Simulation summary

r²SCAN gives RbAlF4 (Pmmn) (at 300 K) a median mean free path of heat carriers of 2.5 nm, a median group velocity of heat-carrying phonons of 2.6 km/s and a median relaxation time of heat-carrying phonons of 0.89 ps.